Calculated properties

trigonal CuZnSb2 [P-3m1]
functional: DFT-r2SCAN
calculated bandgap energy: 0.00 eV

trigonal RbCdScCl6 [P-31c]
functional: DFT-HSE06
calculated bandgap energy: 5.27 eV